Calculated properties

The (100) surface of Ti3MoIr2 (space group Cmmm) (10.9 Å film) was studied in N12, where its density of states N(E) averaged over approximately EF ± 0.2 eV equals 0.786 states/eV per atom.

Within HISS, a (100)-oriented Mg1 Na2 Se4 Sn1 surface (space group #82) (t_film = 6.9 Å) is found to have a conduction band minimum below the vacuum level of 3.58 eV.

a (11-20)-oriented delafossite ScCuO2 surface (space group #166) (t_film = 6.4 Å) was studied in PET-OMAD-S+D3(BJ) (machine-learned potential), where its surface energy per unit area equals 1.43 J m⁻².

Within PBEsol, Na substituting for Sc in Sc2C (space group P-3m1) (1 in 18) is found to have a density of states N(E) averaged over approximately EF ± 0.4 eV of 0.772 states/eV per atom.